DFT results

ordered In₀.₇₅Ga₀.₂₅Se (No. 6) / PBE+D3(BJ) / avg. distance from In to its 4 NNs 2.674 angstrom / avg. distance from Ga to its 4 NNs 2.542 angstrom